Calculated properties

Ca₂ZnSSe₂ (Cmc2₁)
functional: HSE12
calculated band-gap energy: 3.61 eV